Calculated properties

the F_O defect in a-Ga-Zn-O (Ga/Zn = 2/1) (q = +1, fluoride, d(F–Ga) = 1.88 Å, d(F–Zn) = 2.10 Å) was studied in r²SCAN (remark: a learned potential made the glass), where its wavenumber of the highest harmonic normal mode of the defect in a frozen host equals 494 cm⁻¹ and its AIM charge q(F) of that atom equals -0.80 e.